Crystal & Case & Method & Remark & Result \\
\hline
gallium zinc oxide (amorphous, 1 Ga per 5 Zn) & O atom (bonded to 3 Zn; to 1 Ga and 3 Zn without the defect; 2.12 Å from the defect) at interstitial H (charge -1; as a hydroxyl; nearest metals Ga at 2.4 Å, Zn at 2.4 Å, Zn at 2.8 Å, Zn at 3.0 Å and Zn at 3.1 Å) & r2SCAN & such values missed their lab check; a learned potential made the glass; metals trap two of the electrons, and in HSE06 such forms are almost never as stable as charge +1; includes a lasting rearrangement of the glass; the sign means little, as η is near 1 & quadrupole coupling C_Q of ¹⁷O -2.01 MHz; field-gradient asymmetry η 0.91 \\
silanol-terminated SiO2(101) in the α-cristobalite structure, α_OH = 4.9 OH/nm² (single silanols only) & reaction O-La(iPrCp)2* + O3 → O-La(iPrCp)(iPrCpO3)* (oxidant's insertion; following O-H* + La(iPrCp)3 → O-La(iPrCp)2* + iPrCpH; the grafted La is bonded to two O and two OH of the surface), surface cell area 1.63 nm² & r2SCAN+rVV10 & an electron probably moves on adsorption; the reference surface relaxed to a lower form; the surface has already gained unpaired spins & zero-point correction to the activation barrier (from the adsorbed state) 0.00 eV; zero-point correction to the adsorption energy before reaction 0.03 eV \\
intermediate minimum on the potential energy surface for the gas-phase ligand exchange TaH(CH3O)4 + BH3 → TaH2(CH3O)3 + BH2OCH3 & S = 0, new bonds formed and old bonds not yet broken & PBE0-D3(BJ)//ωB97X-D3(BJ) & not checked against measurements & enthalpy at 298 K relative to the separated reactants -138.6 kJ/mol \\
amorphous indium gallium zinc oxide with an atomic ratio of In:Ga:Zn = 2:1:1 & O atom (bonded to 2 In and 1 Ga; 3.22 Å from the defect) at an O vacancy with one H 2.9 Å away (charge -1; as H on metal; the missing O was bonded to 2 In, 1 Ga and 1 Zn; the metals nearest to the vacant site are Ga at 1.6 Å, In at 1.9 Å, Zn at 2.3 Å, In at 2.3 Å and Zn at 3.0 Å) & r2SCAN & not checked against measurements; a learned potential made the glass; it may ionize in a larger cell; metals trap two of the electrons, and in HSE06 such forms are almost never as stable as charge +1; without the cell's charged background, about 0.2 eV higher per unit of positive charge; with the core hole its sign may differ & initial-state O 1s binding-energy shift (relative to its element's mean in the defect-free film) -0.11 eV; initial-state O 1s binding-energy shift (relative to the same atom without the defect) -0.02 eV \\